First-principles data

| Formula | Theory | Remark | Thermodynamic energy threshold E_thr at 0 K [eV] |
|---|---|---|---|
| the gas-phase dissociative ionization e⁻ + TaHF3 → TaF3 + H⁺ + 2 e⁻ | PBE0-D3(BJ)//ωB97X-D3(BJ) | not checked against measurements | 16.27 |